First-principles data

[r2SCAN molecular dynamics] initially bare TiN(100), then modified (N replaced by O: 8.4 per nm²), recoil ejection of Ti from the surface, kick along the outward normal to the Ti atom, which has 2 Ti-N and 3 Ti-O bonds to the surface and lies 0.36 Å below the highest atom, 0.71 nm² cell at 0 K, one trajectory after a recoil of 6.922 eV: kinetic energy of Ti along the surface normal at t = 10.02 fs = 6.07 eV, kinetic energy of Ti along the surface normal at t = 21.41 fs = 4.88 eV, kinetic energy of Ti along the surface normal at t = 34.43 fs = 3.45 eV, kinetic energy of Ti along the surface normal at t = 47.39 fs = 2.41 eV, kinetic energy of Ti along the surface normal at t = 67.04 fs = 1.52 eV, kinetic energy of Ti along the surface normal at t = 86.69 fs = 1.11 eV